baddeleyite-type HfO$_{2}$, interstitial Au, charge +2, spin 1/2, about Ci symmetry, nucleus: Hf with 7 O at 2.02 to 2.32 Å, 3.32 Å from the atom with the most spin, mean of 2 alike | PBEsol on HSE06 geometries (remark: hardly checked against measurements for such a metal; this charge is never the stable one; the isotropic part lacks core polarization) | Hf-177 isotropic HFCC: -3.15 MHz | axial part (A∥ − A$_{iso}$)/2 of the ¹⁷⁷Hf hyperfine tensor: -0.09 MHz